First-principles data

WMoRuNi (Pmm2), +1.6% uniaxial strain along [010] by DFT-PBEsol → density of electronic states g(E) within roughly 0.2 eV on either side of the Fermi level 0.961 states/eV per atom, average vF 3.517 10⁵ m/s, energy difference ΔE with respect to the unstrained lattice 4.015 meV/atom, uniaxial stress (tension positive) 6.040 GPa
Ti8Si2C3N (Cm) by DFT-PBEsol → calculated band gap 0.0 eV
Ti₃Nb₃Pb₂ (R32) by DFT-r2SCAN → R(589 nm) 56.76 %, k (589 nm) 3.468, real refractive index (193 nm) 1.807, k (193 nm) 2.348
Ac₂SeTeCl₂ (P3̄m1) by DFT-PBEsol → me* 0.31 m₀
Mg2Ti3GaO8 (R-3m) by SevenNet-0 (machine-learned potential) (remark: without LO-TO splitting) → highest phonon wavenumber at q = 0 (without LO–TO splitting) 601 1/cm
Al5As4Sb (I-4) by vdW-DF2 → me* 0.07 m₀
HfNi₃ (Pmmn), on the lattice of NbNi3 by r2SCAN-L → density of electronic states g(E) within roughly 0.2 eV on either side of the Fermi level 0.488 states/eV per atom
CoCuBi (F4̄3m) by DFT-r2SCAN → largest atomic spin magnetic moment 1.678 μB